Task: estimate the DFT (LDA) result for anatase TiO2 with 2 La for Ti and 1 O vacancy in 12 formula units (lowest arrangement found, stress-free, space group P1, the ideal anatase cell's axes a ≤ b, single domain at 0 K and fixed strain) (remark: the same calculation in r2SCAN+rVV10 missed its lab check; the anatase cell is partly reconstructed).
Answer: lowest principal static dielectric constant 21.2, intermediate principal component of the diagonalized static dielectric tensor 25.8 and largest principal component of the total (electronic + ionic) static dielectric tensor 28.9

Task: estimate the DFT-PBEsol result for anatase TiO$_2$:Mg,Sb (1 Mg and 2 Sb at Ti sites, 8-formula-unit cell) (stress-free P2 cell, most stable atomic arrangement found, axes from the ideal anatase lattice (a ≤ b), evaluated for a single domain at 0 K with strain clamped) (remark: the same calculation in r2SCAN+rVV10 missed its lab check).
Answer: lowest principal static dielectric constant 17.0, intermediate principal component of the diagonalized static dielectric tensor 28.1 and largest principal component of the total (electronic + ionic) static dielectric tensor 37.1

Task: estimate the DFT-PBEsol result for anatase-phase TiO$_2$ with 2 Al substituted for Ti and 1 O atom removed in a cell of 8 formula units (lowest arrangement found, (001) film at +2% biaxial strain, space group P-1, the ideal anatase cell's axes a ≤ b, single domain at 0 K and fixed strain) (remark: the same calculation in r2SCAN+rVV10 missed its lab check).
Answer: lowest principal static dielectric constant 15.1, intermediate principal component of the diagonalized static dielectric tensor 16.3 and largest principal component of the total (electronic + ionic) static dielectric tensor 22.0

Q: What does DFT-PBEsol give for rutile TiO2 with 2 Y for Ti and 1 O vacancy in 8 formula units (lowest arrangement found, (001) film at 0% biaxial strain, space group Imm2, the ideal rutile cell's axes a ≤ b, single domain at 0 K and fixed strain) (remark: the same calculation in r2SCAN+rVV10 missed its lab check; undoped rutile TiO2 comes out much too soft)?
A: The lowest principal static dielectric constant is 14.1, the intermediate principal component of the diagonalized static dielectric tensor is 45.3 and the largest principal component of the total (electronic + ionic) static dielectric tensor is 46.4.

Task: estimate the DFT (LDA) result for a TiO$_2$/SnO$_2$ superlattice (rutile phase, (110) stacking) (3 and 1 cation planes in turn, stress-free, space group P1, the ideal rutile cell's axes a ≤ b, single domain at 0 K and fixed strain) (remark: the same calculation in r2SCAN+rVV10 missed its lab check; the rutile cell can't hold a distortion that may lower it; the cell is polar, so this may be a frozen ferroelectric's response; undoped rutile TiO2 comes out much too soft).
Answer: lowest principal static dielectric constant 45.2, intermediate principal component of the diagonalized static dielectric tensor 53.0 and largest principal component of the total (electronic + ionic) static dielectric tensor 560

Q: What does DFT (LDA) give for perovskite-phase SrTiO$_3$ with Ca occupying 7 of the Sr sites in 8 formula units (one quasi-random cell, stress-free, space group Pm, pseudocubic axes a ≤ b ≤ c, single domain at 0 K and fixed strain) (remark: the same calculation in r2SCAN+rVV10 missed its lab check; functionals disagree over twofold along one direction; functionals disagree on how polar it is; the cell is polar, so this may be a frozen ferroelectric's response; omits the quantum motion that keeps real SrTiO3 non-polar)?
A: The lowest principal static dielectric constant is 178, the intermediate principal component of the diagonalized static dielectric tensor is 180 and the largest principal component of the total (electronic + ionic) static dielectric tensor is 260.

Task: estimate the DFT-PBEsol result for TiO$_2$:Ga,Mo (rutile, 2 Ga_Ti + 1 Mo_Ti in 8 f.u.) (lowest-energy configuration found, relaxed at zero stress, space group Imm2, ideal rutile axes a ≤ b, single domain, clamped, 0 K) (remark: the same calculation in r2SCAN+rVV10 missed its lab check; the cell is polar, so this may be a frozen ferroelectric's response; undoped rutile TiO2 comes out much too soft).
Answer: lowest principal static dielectric constant 27.8, intermediate principal component of the diagonalized static dielectric tensor 66.0 and largest principal component of the total (electronic + ionic) static dielectric tensor 197

Task: estimate the DFT (LDA) result for KTaO$_3$ perovskite ((001) film at +2% biaxial strain, space group Amm2, pseudocubic axes a ≤ b, single domain at 0 K and fixed strain) (remark: the same calculation in r2SCAN+rVV10 missed its lab check; the cell is polar, so this may be a frozen ferroelectric's response; the soft mode is very sensitive to the pseudopotentials).
Answer: lowest principal static dielectric constant 43.0, intermediate principal component of the diagonalized static dielectric tensor 46.2 and largest principal component of the total (electronic + ionic) static dielectric tensor 61.4